{"formula": "amorphous HfO2 with 6.7 OH per nm²", "case": "reaction C6H15Si* + H2O → C6H16OSi + H* at a full inhibitor layer of butyl(dimethylamino)dimethylsilane (bound by SiMe2(nBu)(NMe2) + H* → SiC6H15* + C2H7N; 2.5 per nm²), 1.19 nm² cell", "xc": "ωB97M-V//r²SCAN+rVV10", "remark": "r2SCAN+rVV10 missed its lab check on layers' densities and losses; one patch of a glass that a learned potential made; other bonds change too", "energy of the separated products relative to the separated reactants [eV]": 1.29, "energy required to desorb the gaseous product [eV]": 1.45}